First-principles data

With hybrid DFT (HSE06), we obtain for the Ga_Hf-Sc_Hf associate in HfZrO4 (Pc) (polar orthorhombic phase, Hf and Zr in alternate (001) planes, charge -1, spin 1/2, about C1 symmetry, nucleus: Ga with 6 O at 1.98 to 2.06 Å, part of the defect, 2.0 Å from the atom with the most spin) (remark: this charge is never the stable one; the isotropic part lacks core polarization) a ⁶⁹Ga principal hyperfine coupling constant (smallest in magnitude) of -90.6 MHz, an intermediate-magnitude principal value of the ⁶⁹Ga hyperfine tensor of -92.8 MHz and a largest-magnitude principal value of the ⁶⁹Ga hyperfine tensor of -94.1 MHz.
With hybrid DFT (HSE06), we obtain for the B_Ga-Be_i associate in wurtzite GaN (charge +1, spin 1/2, about Cs symmetry, nucleus: Ga with 4 N at 1.93 to 1.95 Å, 4.81 Å from the atom with the most spin, mean of 2 alike) (remark: this charge is never the stable one; the isotropic part lacks core polarization) a ⁶⁹Ga principal hyperfine coupling constant (smallest in magnitude) of 44.5 MHz, an intermediate-magnitude principal value of the ⁶⁹Ga hyperfine tensor of 44.5 MHz and a largest-magnitude principal value of the ⁶⁹Ga hyperfine tensor of 51.1 MHz.
With hybrid DFT (HSE06), we obtain for a Co_Ga center in zinc blende GaAs (F-43m) (charge -1, spin 3/2, about Td symmetry, nucleus: Ga with 4 As at 2.43 to 2.46 Å, 3.98 Å from the atom with the most spin, mean of 12 alike) (remark: the isotropic part lacks core polarization) a ⁶⁹Ga principal hyperfine coupling constant (smallest in magnitude) of 11.0 MHz, an intermediate-magnitude principal value of the ⁶⁹Ga hyperfine tensor of 11.1 MHz and a largest-magnitude principal value of the ⁶⁹Ga hyperfine tensor of 13.1 MHz.
With hybrid DFT (HSE06), we obtain for Al on Ga's site next to Ca on Ga's site in β-Ga2O3 (C2/m) (charge +1, spin 1, on the Ga site with 6 O at a mean 2.00 Å and the Ga site with 6 O at a mean 2.00 Å, about C1 symmetry, nucleus: Ga with 4 O at 1.80 to 1.90 Å, 1.9 Å from the atom with the most spin) (remark: the isotropic part lacks core polarization) a ⁶⁹Ga principal hyperfine coupling constant (smallest in magnitude) of -35.9 MHz, an intermediate-magnitude principal value of the ⁶⁹Ga hyperfine tensor of -38.1 MHz and a largest-magnitude principal value of the ⁶⁹Ga hyperfine tensor of -39.5 MHz.
Calculations on a Ti_Ga center in zinc blende GaP (charge 0, spin 1/2, about D2 symmetry, nucleus: Ga with 4 P at 2.35 to 2.36 Å, 3.89 Å from the atom with the most spin, mean of 4 alike) with hybrid DFT (HSE06) (remark: the isotropic part lacks core polarization) yield a ⁶⁹Ga principal hyperfine coupling constant (smallest in magnitude) of 62.4 MHz, an intermediate-magnitude principal value of the ⁶⁹Ga hyperfine tensor of 62.6 MHz and a largest-magnitude principal value of the ⁶⁹Ga hyperfine tensor of 70.4 MHz.
Calculations on the Ga_Ti-Ga_Ti associate in rutile (TiO2) (charge -1, spin 1/2, about C2 symmetry, nucleus: Ga with 6 O at 1.93 to 2.04 Å, part of the defect, 2.04 Å from the atom with the most spin, mean of 2 alike) with hybrid DFT (HSE06) (remark: this charge is never the stable one; the isotropic part lacks core polarization) yield a ⁶⁹Ga principal hyperfine coupling constant (smallest in magnitude) of -52.7 MHz, an intermediate-magnitude principal value of the ⁶⁹Ga hyperfine tensor of -53.1 MHz and a largest-magnitude principal value of the ⁶⁹Ga hyperfine tensor of -55.2 MHz.